| Compound | System | Theory | Remark | out-of-plane polarization P_z of the film's central structure, evaluated at zero field with cubic fluorite as the reference [μC cm⁻²] | Electric displacement field at the center of the film [μC cm⁻²] | ε_zz at the film center (relative to bulk at the same in-plane lattice) [%] |
|---|---|---|---|---|---|---|
| short-circuited TaN(111)/Hf0.5Zr0.5O2(001)/TaN(111) capacitor with a polar Pca2_1 film and Ta-terminated electrodes | 8 cation planes thick, ordered alloy, rock-salt TaN strained to fit the film, abrupt single-domain model, polarization counted from cubic fluorite, with 1/2 O removed and 1/2 N added for each outermost cation at its top interface, polarized away from the top interface | r2SCAN+rVV10 | not checked against measurements; an electrode reconstructed | 59.1 | 60.4 | -0.3 |